First-principles data

rVV10 gives N<sub>S</sub> (site 1 of 4) in WMo<sub>2</sub>SnS<sub>8</sub> (space group P-6m2, No. 187) (1 out of 24) a density of states within about 0.4 eV of the Fermi energy of 0.135 states/eV per atom.
HSE06 gives HfCo<sub>5</sub> (space group F-43m, No. 216) (remark: doubtful: the cells may be in different spin or electronic states, so their differences needn't come from the stated change) a density of states within about 0.4 eV of the Fermi energy of 0.602 states/eV per atom, a near-E<sub>F</sub> spin polarization of -48.16 % and a maximum site-projected spin moment of 1.986 μB.
SOGGA gives As substituting for Sn in Pd2CuSn (space group P4/mmm) (1 in 8) a density of states within about 0.4 eV of the Fermi energy of 0.509 states/eV per atom.
LDA predicts that CrMn<sub>2</sub>Pt (space group P4/mmm, No. 123) (remark: doubtful) has a density of states within about 0.4 eV of the Fermi energy of 1.052 states/eV per atom, a near-E<sub>F</sub> spin polarization of -18.32 % and a maximum site-projected spin moment of 1.544 μB.
HSE06 predicts that YAuGa<sub>6</sub> (space group P4/mmm, No. 123) has a density of states within about 0.4 eV of the Fermi energy of 0.216 states/eV per atom.
HSE06 gives NbV5Mo2 (space group I4/mmm) a density of states within about 0.4 eV of the Fermi energy of 1.103 states/eV per atom.
TM gives N<sub>C</sub> in hafnium lead carbide MAX phase (1 out of 8) a density of states within about 0.4 eV of the Fermi energy of 0.389 states/eV per atom.
optB86b-vdW gives Hf substituting for Y in MgYRh (space group P31m) (1 in 9) a density of states within about 0.4 eV of the Fermi energy of 0.586 states/eV per atom.
r2SCAN predicts that Ti<sub>Zr</sub><sup>0</sup> (site 3 of 3) in Zr<sub>5</sub>Ti<sub>3</sub>N<sub>8</sub> (space group P2/m, No. 10) (supercell of 32 atoms) has a density of states within about 0.4 eV of the Fermi energy of 0.388 states/eV per atom.
HSE06 gives Bi<sub>Si</sub> (next to 4 C) in Si<sub>2</sub>C (disilicon carbide) (space group I-4m2, No. 119) (1 out of 20) a density of states within about 0.4 eV of the Fermi energy of 0.126 states/eV per atom.
r2SCAN-L predicts that V<sub>Ni</sub><sup>0</sup> in TaNbCo<sub>5</sub>Ni (space group P4/mmm, No. 123) (supercell of 32 atoms) has a density of states within about 0.4 eV of the Fermi energy of 0.916 states/eV per atom.
r2SCAN predicts that a neutral Ti vacancy in Ti6PdBi (space group Pm-3) (32-atom cell) has a density of states within about 0.4 eV of the Fermi energy of 1.137 states/eV per atom.